Simulation summary

K2Se2 [P-62m, #189] | r2SCAN+rVV10 shifted to the HSE06 gap | refractive index at long wavelengths: 1.91 | electronic permittivity: 3.65 | refractive index at 589 nm: 2.00 | birefringence at long wavelengths: 0.408 | birefringence at 589 nm: 0.482 | onset of direct absorption at 1 per μm: 4.04 eV
Sr2Co(PO4)2 [P21/c, #14] | r2SCAN+U shifted to the HSE06 gap | refractive index at long wavelengths: 1.66 | electronic permittivity: 2.74 | refractive index at 589 nm: 1.67 | birefringence at long wavelengths: 0.009 | birefringence at 589 nm: 0.010 | Abbe number: 67
In2PoS2 [I41md, #109] | r2SCAN shifted to the HSE06 gap+SOC | refractive index at long wavelengths: 2.58 | electronic permittivity: 6.65 | refractive index at 589 nm: 2.94 | birefringence at long wavelengths: 0.057 | birefringence at 589 nm: 0.081 | onset of direct absorption at 1 per μm: 1.80 eV
BaCr2AsO10 [P-1] | r2SCAN shifted to the HSE06 gap | refractive index at long wavelengths: 1.97 | electronic permittivity: 3.86 | refractive index at 589 nm: 2.03 | birefringence at long wavelengths: 0.177 | birefringence at 589 nm: 0.203 | Abbe number: 20
TiS2 [P63/mmc, #194] | r2SCAN+rVV10 shifted to the HSE06 gap | refractive index at long wavelengths: 3.54 | electronic permittivity: 12.6 | refractive index at 589 nm: 3.91 | birefringence at long wavelengths: 0.935 | birefringence at 589 nm: 0.989 | onset of direct absorption at 1 per μm: 1.15 eV [experimental value: TiS2 (P-3m1): refractive index 3.79 (at 589 nm, only one index listed), electronic permittivity 13.7 (in the basal plane, infrared reflectivity)]
BiInCl6 [C2, #5] | r2SCAN+rVV10 shifted to the HSE06 gap | refractive index at long wavelengths: 1.95 | electronic permittivity: 3.81 | refractive index at 589 nm: 2.01 | birefringence at long wavelengths: 0.057 | birefringence at 589 nm: 0.062 | Abbe number: 23
RbTlGeOSeS [C2/m, #12] | r2SCAN+rVV10 shifted to the HSE06 gap | refractive index at long wavelengths: 2.24 | electronic permittivity: 5.01 | refractive index at 589 nm: 2.38 | birefringence at long wavelengths: 0.149 | birefringence at 589 nm: 0.207 | Abbe number: 11
C30H28F4N12O6 [P-1] | r2SCAN+rVV10 shifted to the HSE06 gap | refractive index at long wavelengths: 1.66 | electronic permittivity: 2.77 | refractive index at 589 nm: 1.69 | birefringence at long wavelengths: 0.178 | birefringence at 589 nm: 0.193 | Abbe number: 32
CuAuF5 [C2/c] | r2SCAN+rVV10 shifted to the HSE06 gap | refractive index at long wavelengths: 1.75 | electronic permittivity: 3.06 | refractive index at 589 nm: 1.79 | birefringence at long wavelengths: 0.243 | birefringence at 589 nm: 0.267 | Abbe number: 25
C13H17NO4S [P21, #4] | r2SCAN+rVV10 shifted to the HSE06 gap | refractive index at long wavelengths: 1.67 | electronic permittivity: 2.78 | refractive index at 589 nm: 1.69 | birefringence at long wavelengths: 0.144 | birefringence at 589 nm: 0.163 | Abbe number: 36
MnTeCl6 [C2/m] | r2SCAN+U+rVV10 shifted to the HSE06 gap | refractive index at long wavelengths: 2.10 | electronic permittivity: 4.42 | refractive index at 589 nm: 2.23 | birefringence at long wavelengths: 0.145 | birefringence at 589 nm: 0.151 | Abbe number: 11
Na2Ce2Cl7 [Imm2] | r2SCAN+U shifted to the HSE06 gap | refractive index at long wavelengths: 2.08 | electronic permittivity: 4.32 | birefringence at long wavelengths: 0.521 | birefringence at 589 nm: 1.126 | onset of direct absorption at 1 per μm: 1.52 eV | calculated onset above band gap: 0.50 eV